rev-vdW-DF2 run on cyclo[C(CH3)CH2CH2CHCH] on the Si-terminated (021) surface of ZrSi2 (c < a < b setting) finished: net Bader charge on the adsorbate = -0.63 e, work function change on adsorption (one adsorbate per 0.92 nm²) = -0.85 eV, highest harmonic wavenumber of the adsorbate = 3073 cm-1
rev-vdW-DF2 run on atomic Cl adsorbed on Si-terminated CoSi2(111) precovered with 3.6 CO per nm², 1.12 nm² cell finished: net Bader charge on the adsorbate = -0.73 e, work function change on adsorption = 0.21 eV, highest harmonic wavenumber of the adsorbate = 309 cm-1
r2SCAN+rVV10 run on HfCp(NMe2)3 adsorbed on bare monoclinic HfO2(001), associative (non-dissociative) adsorption at 0.95 nm⁻² (remark: partly dissociated, with a bond stretched by over 18%; the surface is metastable, as it has a lower form; a bond of the surface opens) finished: net Bader charge on the adsorbate = 0.15 e, vacuum level shift on adsorption = -0.73 eV
rev-vdW-DF2 run on CH adsorbate on delta-Ni2Si(100) indexed with b < a < c, Ni termination, precovered with Si at 15.3 nm⁻², 1.05 nm² surface supercell finished: net Bader charge on the adsorbate = -1.91 e, work function change on adsorption = -0.05 eV, highest harmonic wavenumber of the adsorbate = 2982 cm-1
rev-vdW-DF2 run on SiH3SiH2SiH2 adsorbed on Si-terminated Mo3Si(110) precovered with 5.9 I per nm², 1.35 nm² cell finished: net Bader charge on the adsorbate = 0.06 e, work function change on adsorption = 0.20 eV, highest harmonic wavenumber of the adsorbate = 2177 cm-1
rev-vdW-DF2 run on Ru(acac)2(CO)2 adsorbed on Ru(0001) precovered with 5.7 CO per nm², 1.59 nm² cell, acac: acetylacetonate finished: net Bader charge on the adsorbate = -0.48 e, work function change on adsorption = -1.30 eV, highest harmonic wavenumber of the adsorbate = 3119 cm-1
r2SCAN+rVV10 run on WF6 adsorbed on bare ZrN(100), coverage 0.73 per nm², intact finished: net Bader charge on the adsorbate = -1.82 e, work function change on adsorption = 1.89 eV
rev-vdW-DF2 run on H(ads) on Rh(211) predosed with O to 5.6 atoms per nm², 1.07 nm² surface supercell (remark: the search may have missed a lower arrangement of the layer) finished: net Bader charge on the adsorbate = -0.11 e, work function change on adsorption = 0.03 eV, highest harmonic wavenumber of the adsorbate = 1346 cm-1
r2SCAN+rVV10 run on CO2/GaN(0001) with OH and H2O on the top-layer Ga atoms in a 3:1 ratio, associative (non-dissociative) adsorption at 0.95 nm⁻² (remark: the slab has an unscreened polarization field; the surface is metastable, as it has a lower form; at best metastable, as a reacted form is lower in r2SCAN+rVV10) finished: net Bader charge on the adsorbate = -0.01 e, vacuum level shift on adsorption = 0.00 eV
r2SCAN+rVV10 run on NH2/AlN(0001) with OH and H2O on the top-layer Al atoms in a 3:1 ratio, associative (non-dissociative) adsorption at 1.00 nm⁻² (remark: the slab has an unscreened polarization field; the surface is metastable, as it has a lower form) finished: net Bader charge on the adsorbate = 0.04 e, vacuum level shift on adsorption = -0.37 eV, magnitude of the adsorbate's Hirshfeld spin moment = 0.90 μB
rev-vdW-DF2 run on CH3(ads) on Cl-precovered Mo(110) with an Cl areal density of 5.3 × 10^14 cm⁻², 1.12 nm² surface supercell (remark: the layer rearranges into a higher form than its reference, and a lower one may exist) finished: net Bader charge on the adsorbate = -0.49 e, work function change on adsorption = -0.15 eV, highest harmonic wavenumber of the adsorbate = 2941 cm-1
r2SCAN+rVV10 run on clean (110) surface of niobium with adsorbed chlorotrimethylsilane, associative (non-dissociative) adsorption at 0.81 nm⁻² (remark: at best metastable, as a reacted form is lower in r2SCAN+rVV10) finished: net Bader charge on the adsorbate = -0.14 e, work function change on adsorption = -1.42 eV
rev-vdW-DF2 run on ZrCp2Cl adsorbed on Al-terminated D023-ZrAl3(110) (remark: some starts fell apart, so it may be short-lived) finished: net Bader charge on the adsorbate = -0.16 e, work function change on adsorption (one adsorbate per 2.45 nm²) = -0.48 eV, highest harmonic wavenumber of the adsorbate = 3155 cm-1
rev-vdW-DF2 run on AlH3(N(CH3)3) adsorbed on Al/Co-terminated CoAl(110) precovered with 6.6 Cl per nm², 0.91 nm² cell (remark: the layer rearranges into a higher form than its reference, and a lower one may exist) finished: net Bader charge on the adsorbate = 0.50 e, work function change on adsorption = -1.60 eV, highest harmonic wavenumber of the adsorbate = 3071 cm-1
rev-vdW-DF2 run on cyclic CH(CH3)CH2N(CH3)2SiO adsorbed on the Ni(111) surface finished: net Bader charge on the adsorbate = 0.72 e, work function change on adsorption (one adsorbate per 0.85 nm²) = -2.31 eV, highest harmonic wavenumber of the adsorbate = 3038 cm-1
rev-vdW-DF2 run on CoCl2 adsorbed on Co/Si-terminated CoSi(100) precovered with 3.4 N(CH3)2 per nm², 1.17 nm² cell finished: net Bader charge on the adsorbate = -1.05 e, work function change on adsorption = 0.51 eV, highest harmonic wavenumber of the adsorbate = 315 cm-1
r2SCAN+rVV10 run on EtCOOH adsorbed on bare monoclinic ZrO2(-111), associative (non-dissociative) adsorption at 0.75 nm⁻² (remark: at best metastable, as a reacted form is lower in r2SCAN+rVV10; a bond of the surface opens) finished: net Bader charge on the adsorbate = -0.10 e, vacuum level shift on adsorption = -0.19 eV
rev-vdW-DF2 run on SiH3SiHSiH3 adsorbed on Si-terminated IrSi(011) (axes b < a < c) precovered with 8.9 Cl per nm², 1.57 nm² cell (remark: the layer rearranges into a higher form than its reference, and a lower one may exist) finished: net Bader charge on the adsorbate = 0.43 e, work function change on adsorption = -0.44 eV, highest harmonic wavenumber of the adsorbate = 2190 cm-1
rev-vdW-DF2 run on Si2H6 adsorbed on Ni/Si-terminated NiSi(111) precovered with 1.7 CH2CHCH2 per nm², 1.16 nm² cell (remark: an adsorbed state may be short-lived; it may split as it lands) finished: net Bader charge on the adsorbate = -0.05 e, work function change on adsorption = 0.00 eV, highest harmonic wavenumber of the adsorbate = 2158 cm-1
r2SCAN+rVV10 run on dicobalt hexacarbonyl tert-butylacetylene adsorbed on Si(100)-(2×1), with one NH2 and one H on each dimer, and every NH2 on the same side of the row, associative (non-dissociative) adsorption at 0.42 nm⁻² finished: net Bader charge on the adsorbate = -0.05 e, vacuum level shift on adsorption = 0.09 eV
rev-vdW-DF2 run on MoH2Cp2 adsorbed on Si-terminated tetragonal MoSi2(112) precovered with 6.1 Cl per nm², 1.65 nm² cell (remark: the surface itself rearranges; includes a transfer of charge that depends on the cell, and is probably overstated; the search may have missed a lower arrangement of the layer; may include a further rebuilding of the surface) finished: net Bader charge on the adsorbate = 0.47 e, work function change on adsorption = -1.15 eV, highest harmonic wavenumber of the adsorbate = 3172 cm-1
rev-vdW-DF2 run on SiH3CH3 on TaSi2(10-12) with Si termination and an Cl precoverage of 9.2 per nm², 1.53 nm² surface supercell (remark: the surface itself rearranges; the layer has a lower arrangement that the search missed; may include a further rebuilding of the surface; the layer is metastable) finished: net Bader charge on the adsorbate = 0.01 e, work function change on adsorption = 0.02 eV, highest harmonic wavenumber of the adsorbate = 3031 cm-1
rev-vdW-DF2 run on O2(ads) on Ir(211) precovered with cyclopentadienyl (Cp) groups at 1.6 per nm², 1.82 nm² surface supercell finished: net Bader charge on the adsorbate = -0.80 e, work function change on adsorption = 0.17 eV, highest harmonic wavenumber of the adsorbate = 567 cm-1
rev-vdW-DF2 run on atomic Cl adsorbed on Si-terminated MnP-type RhSi(011) (axes b < a < c) precovered with 7.6 Cl per nm², 1.58 nm² surface supercell finished: net Bader charge on the adsorbate = -0.68 e, work function change on adsorption = 0.02 eV, highest harmonic wavenumber of the adsorbate = 338 cm-1